DFT results

PBE run on ReSSe (P-6m2) finished: DOS within ~0.4 eV of EF = 0.704 states/eV per atom